DFT results

We ran r2SCAN on LaIrAuGe2 (P4/nmm, No. 129) and found that its unsigned quadrupole coupling constant (QCC) of Ir is 30.9 MHz, its position of the highest-frequency peak in the iridium NQR spectrum is 15.4 MHz, its zz component of the Au electric-field-gradient tensor in its principal axis system is -5.54 ×10²¹ V/m², its η of the EFG at Au is 0.00, its unsigned quadrupole coupling constant (QCC) of Au is 73.2 MHz and its position of the highest-frequency peak in the gold NQR spectrum is 36.6 MHz.
We ran r2SCAN+rVV10 on CsAuAsS3 (C2/m, No. 12) and found that its unsigned quadrupole coupling constant (QCC) of Au is 713 MHz, its position of the highest-frequency peak in the gold NQR spectrum is 357 MHz and its η of the EFG at As is 0.18.
When Mg2Ir2In (Immm) is calculated with r2SCAN, the unsigned quadrupole coupling constant (QCC) of Ir is 555 MHz and the position of the highest-frequency peak in the iridium NQR spectrum is 282 MHz.
When Li2MnIrO6 (C2, No. 5) is calculated with r2SCAN+U, the unsigned quadrupole coupling constant (QCC) of Ir is 137 MHz and the position of the highest-frequency peak in the iridium NQR spectrum is 70.2 MHz.
We ran r2SCAN on La6CoIr2Au (R3, No. 146) and found that its unsigned quadrupole coupling constant (QCC) of Au is 132 MHz and its position of the highest-frequency peak in the gold NQR spectrum is 65.8 MHz.
When Y4RuIr (P2_1/c, No. 14) is calculated with r2SCAN, the unsigned quadrupole coupling constant (QCC) of Ir is 315 MHz and the position of the highest-frequency peak in the iridium NQR spectrum is 158 MHz.
When LaAu2Zn3 (P6/mmm, No. 191) is calculated with r2SCAN, the unsigned quadrupole coupling constant (QCC) of Au is 225 MHz and the position of the highest-frequency peak in the gold NQR spectrum is 113 MHz.
When C3H8Cl5N2NaO2Os (P-1, No. 2) is calculated with r2SCAN+rVV10, the unsigned quadrupole coupling constant (QCC) of Os is 881 MHz and the position of the highest-frequency peak in the osmium NQR spectrum is 449 MHz.
We ran r2SCAN on BaIr2Ga2 (Fddd, No. 70) and found that its unsigned quadrupole coupling constant (QCC) of Ir is 614 MHz and its position of the highest-frequency peak in the iridium NQR spectrum is 307 MHz.
We ran r2SCAN on Na2HgF4 (I4_1/amd, No. 141) and found that its unsigned quadrupole coupling constant (QCC) of Hg is 257 MHz and its position of the highest-frequency peak in the mercury NQR spectrum is 128 MHz.
When Sc2AuSe (R-3m, No. 166) is calculated with r2SCAN, the unsigned quadrupole coupling constant (QCC) of Au is 526 MHz and the position of the highest-frequency peak in the gold NQR spectrum is 263 MHz.
We ran r2SCAN on Sc4Rh3Ir (I4/mmm) and found that its unsigned quadrupole coupling constant (QCC) of Ir is 14.8 MHz and its position of the highest-frequency peak in the iridium NQR spectrum is 7.41 MHz.
We ran r2SCAN on Rb2AuF6 (C2/m) and found that its unsigned quadrupole coupling constant (QCC) of Au is 341 MHz and its position of the highest-frequency peak in the gold NQR spectrum is 171 MHz.
When Mg2Au2Sn (P4/mbm, No. 127) is calculated with r2SCAN, the unsigned quadrupole coupling constant (QCC) of Au is 119 MHz and the position of the highest-frequency peak in the gold NQR spectrum is 66.4 MHz.
We ran r2SCAN on YRu2IrB (P4/mmm, No. 123) and found that its unsigned quadrupole coupling constant (QCC) of B is 0.129 MHz and its position of the highest-frequency peak in the boron NQR spectrum is 0.064 MHz.
When Li2PaIrO6 (R-3) is calculated with r2SCAN, the unsigned quadrupole coupling constant (QCC) of Ir is 401 MHz and the position of the highest-frequency peak in the iridium NQR spectrum is 201 MHz.
When Cu2AuGeS4 (I-42m, No. 121) is calculated with r2SCAN, the unsigned quadrupole coupling constant (QCC) of Au is 108 MHz and the position of the highest-frequency peak in the gold NQR spectrum is 53.8 MHz.
We ran r2SCAN on LaIrBN (P4/nmm, No. 129) and found that its unsigned quadrupole coupling constant (QCC) of Ir is 1085 MHz, its position of the highest-frequency peak in the iridium NQR spectrum is 542 MHz, its zz component of the B electric-field-gradient tensor in its principal axis system is -1.17 ×10²¹ V/m², its unsigned quadrupole coupling constant (QCC) of B is 1.15 MHz and its position of the highest-frequency peak in the boron NQR spectrum is 0.576 MHz.
When Hf2OsH2 (I4/mmm, No. 139) is calculated with r2SCAN, the unsigned quadrupole coupling constant (QCC) of Os is 215 MHz and the position of the highest-frequency peak in the osmium NQR spectrum is 108 MHz.
We ran r2SCAN on ZrAuGe2 (P4/nmm) and found that its unsigned quadrupole coupling constant (QCC) of Au is 84.1 MHz and its position of the highest-frequency peak in the gold NQR spectrum is 42.1 MHz.
When BaIrF6 (R-3, No. 148) is calculated with r2SCAN, the unsigned quadrupole coupling constant (QCC) of Ir is 902 MHz and the position of the highest-frequency peak in the iridium NQR spectrum is 451 MHz.
When NbIr2Pt (P4/mmm) is calculated with r2SCAN, the unsigned quadrupole coupling constant (QCC) of Ir is 102 MHz, the position of the highest-frequency peak in the iridium NQR spectrum is 54.5 MHz, the zz component of the Pt electric-field-gradient tensor in its principal axis system is -0.39 ×10²¹ V/m² and the η of the EFG at Pt is 0.00.
When V2IrC (R-3m, No. 166) is calculated with r2SCAN, the unsigned quadrupole coupling constant (QCC) of V is 0.063 MHz, the position of the highest-frequency peak in the vanadium NQR spectrum is 0.014 MHz, the zz component of the Ir electric-field-gradient tensor in its principal axis system is -13.2 ×10²¹ V/m² and the η of the EFG at Ir is 0.00.
We ran r2SCAN on AuIrS2 (C2/c, No. 15) and found that its unsigned quadrupole coupling constant (QCC) of Ir is 409 MHz and its position of the highest-frequency peak in the iridium NQR spectrum is 222 MHz.